Computed values

Q: What does TPSS give for LaLuTaNbO$_8$ (P2) (remark: doubtful: it includes the strain energy of another functional's geometry)?
A: The formation energy from the elements is -3.2 eV/atom.

Task: estimate the PBEsol result for CsRb$_2$Ga$_9$ (I$\bar{4}$m2) (remark: doubtful: it includes the strain energy of another functional's geometry).
Answer: formation energy from the elements -0.2 eV/atom

Task: estimate the WC result for an isolated sheet of ordered In$_{0.5}$Al$_{0.375}$Ga$_{0.125}$Se$_{0.5}$Te$_{0.5}$ (remark: doubtful: it includes the strain energy of another functional's geometry).
Answer: formation energy from the elements -0.4 eV/atom

Task: estimate the PW91 result for SnSb (tin antimonide) (P4/mmm).
Answer: formation energy from the elements 0.0 eV/atom